Simulation summary

[PBEsol] Ti3Au4Al in I4/mmm, (100) surface, 6.6 Å film: density of states within about 0.2 eV of the Fermi level = 1.145 states/eV per atom, spin polarisation near the Fermi level = 0.21 %, largest spin moment on one atom = 0.560 μB
[PBEsol] infinite-layer SrCuO2 in P4/mmm, N substituting for O, 1 in 16: substitution energy = 4.4 eV